Computed values

Formula; Symmetry; Case; Theory; Electronic density of states near the Fermi level (within about 0.4 eV) [states/eV per atom]
Ru2LaSrGe2; P4mm; neutral strontium monovacancy, 24-atom cell; DFT-r2SCAN; 0.499